Calculated properties

Task: estimate the r²SCAN result for Pd4La2GeAs3 (P-4m2, no. 115).
Answer: minimum palladium–arsenic bond distance d_min 2.47 Å, minimum palladium–germanium bond distance d_min 2.53 Å and minimum lanthanum–arsenic bond distance d_min 3.32 Å

Q: What does r²SCAN give for L12 InLa3 (Pm-3m, no. 221)?
A: The minimum lanthanum–indium bond distance d_min is 3.59 Å and the shortest La–La bond length is 3.59 Å.

Task: estimate the r2SCAN+rVV10 result for YErK2Te4 (P2/m, no. 10).
Answer: minimum erbium–tellurium bond distance d_min 3.07 Å, minimum yttrium–tellurium bond distance d_min 3.09 Å and minimum potassium–tellurium bond distance d_min 3.46 Å

Task: estimate the r2SCAN+rVV10 result for Bi3SnK5 (P21/c, no. 14).
Answer: minimum tin–bismuth bond distance d_min 2.92 Å and minimum potassium–bismuth bond distance d_min 3.51 Å

Q: What does r²SCAN give for CuTa (P4/nmm, no. 129)?
A: The shortest Cu–Cu bond length is 2.48 Å and the minimum tantalum–copper bond distance d_min is 2.74 Å.

Q: What does r2SCAN+U give for MnAg3I2F6 (C2/m, no. 12)?
A: The minimum manganese–fluorine bond distance d_min is 1.82 Å, the minimum silver–fluorine bond distance d_min is 2.56 Å and the minimum silver–iodine bond distance d_min is 2.70 Å.

Q: What does r²SCAN give for MoCo5 (P-62m)?
A: The shortest Co–Co bond length is 2.47 Å and the minimum molybdenum–cobalt bond distance d_min is 2.53 Å.

Q: What does r2SCAN+U give for Pu2TlBr6 (P-31m, no. 162)?
A: The minimum plutonium–bromine bond distance d_min is 2.96 Å and the minimum thallium–bromine bond distance d_min is 3.35 Å.